Within r2SCAN meta-GGA, the manganese palladium telluride MnPdTe2 (R3m, #160) is found to have a net magnetization of 0.94 μ_B/atom.